Within HISS, interstitial H near the interface of pseudomorphic In0.5Ga0.5As on InP(001) (8.9 Å into the In0.5Ga0.5As from interface 1, bonded to 1 As at charge +1, bonded to 1 Ga at charge -1) (remark: one site in one model; shallow levels aren't counted) is found to have an equilibrium defect charge state across the full band gap of In<sub>0.5</sub>Ga<sub>0.5</sub>As of 1 e.